DFT results

Q: What does HSEsol give for IrSi (Pnma) (on the lattice of NiSi)?
A: The calculated E_gap is 0.00 eV.

Task: estimate the PET-OMat-S (machine-learned potential) result for trigonal CsGaHSb (P3m1, #156).
Answer: elastic modulus C44 12.61 GPa, Hill-averaged Poisson ratio 0.277, polycrystalline longitudinal elastic wave velocity vl 2.946 km s⁻¹, polycrystalline shear wave velocity 1.636 km s⁻¹ and Debye characteristic temperature from elastic data 175.1 K